DFT results

Compound	Symmetry	Case	Method	Theoretical energy band gap [eV]
(010) Ba$_2$SrPd surface	No. 71	film thickness 12.1 Å	SG4	0.00
Mg$_2$VI$_6$	No. 162	2D slab, 2L	HSE06+D3	3.96